Simulation summary

Compound & Symmetry & Case & Method & Remark & Result \\
\hline
monoclinic K$_2$B$_2$Se$_7$ & C2/c & evaluated at temperature T = 600 K & r²SCAN+rVV10 & - & median group velocity of heat-carrying phonons along the direction of highest thermal conductivity 1.4 km s⁻¹; κ-weighted median phonon lifetime for transport along the most conductive direction 4.5 ps \\
CrB-type scandium monosilicide & - & - & r²SCAN & - & temperature coefficient of resistivity at room temperature 0.41 % per K; electrical resistivity at 77 K 1.4 μΩ cm; resistivity of a 8 nm nanowire along the most favorable of the three axes at room temperature 14 μΩ cm; current-weighted MFP at room temperature 9.2 nm; Drude relaxation time at room temperature 17 fs; electronic heat conductivity λ$_e$ at room temperature by the Wiedemann–Franz–Lorenz law 41 W/mK \\
Sc4Ti3O12 & P1 & at 300 K & r²SCAN & - & κ$_L$ ∥ a (within one 100 nm grain) 2.3 W/mK; intragranular κ$_{lat}$ along the b axis (grain size 100 nm) 2.4 W/mK; κ$_L$ along c in a single 100 nm grain 2.4 W/mK \\
rhombohedral hafnium tin oxide (HfSnO$_3$) & R$\bar{3}$ & free holes & r²SCAN+SOC & - & max. power factor/τ (T = 300 K) 3.1 ×10¹⁰ W/(m K² s); max. power factor/τ (T = 600 K) 8.4 ×10¹⁰ W/(m K² s); max. power factor/τ (T = 900 K) 15 ×10¹⁰ W/(m K² s) \\
triclinic IrP$_3$O$_9$ & P$\bar{1}$ & - & r²SCAN & without LO-TO splitting & highest Γ-point phonon frequency 1284 cm⁻¹ \\
Ga3AlN4 & Pm & holes & HSE06+SOC & - & peak τ-scaled power factor σS²/τ at room temperature under the constraint abs(S) ≥ 100 μV K⁻¹ 13 ×10¹⁰ W/(m K² s) \\
orthorhombic Ga2Se3 & Imm2 & holes & HSE06+SOC & - & max. power factor/τ (T = 300 K) 11 ×10¹⁰ W/(m K² s); max. power factor/τ (T = 600 K) 24 ×10¹⁰ W/(m K² s); max. power factor/τ (T = 900 K) 35 ×10¹⁰ W/(m K² s) \\
B19 MoIr & Pmma & at 600 K & r²SCAN & metallic, and in good metals electrons carry most of the heat; by r2SCAN, their part is 64 W/(m K) at 300 K; the lattice part leaves out scattering by electrons, so may be too high & a-axis phonon thermal conductivity κ$_{ph}$ 8.6 W/mK; phonon thermal conductivity along b 14 W/mK; c-axis lattice thermal conductivity 6.8 W/mK \\
orthorhombic silver bismuth oxide (Ag$_2$BiO$_3$) & Pnn2 & - & HSE06+SOC & - & thermopower S (undoped, T = 900 K) 436 μV K⁻¹ \\
trigonal calcium magnesium copper phosphide (Ca$_3$Mg$_2$Cu$_2$P$_4$) & P$\bar{3}$m1 & evaluated at temperature T = 600 K & r²SCAN & - & phonon frequency at which cumulative κ$_{lat}$ reaches 50% of the total 83 cm⁻¹; phonon frequency at which cumulative κ$_{lat}$ reaches 90% of the total 171 cm⁻¹ \\
vysotskite (palladium sulfide) & - & free holes & r²SCAN+SOC & The undoped crystal's own electrons and holes change the coefficient by 10 μV/K or more up to 10¹⁹ per cm³ at 300 K, up to 10²⁰ at 600 K and up to 10²¹ at 900 K, and the second set's often at heavier doping and lower temperature too. Those values, of which some even have their sign reversed, hang on the gap, and on giving electrons and holes the same relaxation time. r2SCAN usually makes a gap too narrow. HSE06 gives these bands a gap of 0.87 eV & S (900 K, doping 1e+18 cm⁻³) -102 μV K⁻¹; S (900 K, doping 1e+19 cm⁻³) -97 μV K⁻¹; S (900 K, doping 1e+20 cm⁻³) -29 μV K⁻¹; S (900 K, doping 1e+21 cm⁻³) 194 μV K⁻¹ \\
triclinic La$_2$SiO$_7$C & P$\bar{1}$ & - & r²SCAN & - & per-axis rms displacement of La atoms from equilibrium at 0 K 0.034 angstrom; per-axis rms displacement of Si atoms from equilibrium at 0 K 0.041 angstrom; per-axis rms displacement of C atoms from equilibrium at 0 K 0.051 angstrom; per-axis rms displacement of O atoms from equilibrium at 0 K 0.060 angstrom \\
CdZn2Se3 & Cc & at 300 K & r²SCAN+rVV10 & - & phonon frequency at which cumulative κ$_{lat}$ reaches 50% of the total 31 cm⁻¹; phonon frequency at which cumulative κ$_{lat}$ reaches 90% of the total 90 cm⁻¹ \\
Sc2Pt & Pnma & - & PBEsol+SOC & - & plasma energy ħω_p along a 1.5 eV; plasma frequency along the b axis 2.1 eV; ħω_p,c 1.8 eV \\
tetragonal cesium mercury palladium chloride (Cs$_2$HgPdCl$_6$) & I4/mmm & n-type carriers & HSE06+SOC & - & max. power factor/τ (T = 300 K) 9.1 ×10¹⁰ W/(m K² s); max. power factor/τ (T = 600 K) 21 ×10¹⁰ W/(m K² s); max. power factor/τ (T = 900 K) 29 ×10¹⁰ W/(m K² s) \\
defect chalcopyrite cadmium thiogallate & I$\bar{4}$ & - & r²SCAN & - & longitudinal piezoelectric e constant maximised over direction 0.26 C/m2; max. longitudinal piezo coefficient d 4.2 pC/N; largest shear component of the piezoelectric strain tensor 9.3 pC/N; magnitude of the hydrostatic piezoelectric coefficient d$_h$ 0.0 pC/N; largest longitudinal open-circuit electric field per unit uniaxial stress 53.5 mV m/N; maximum piezoelectric coupling k² for the thickness mode 1.0 % \\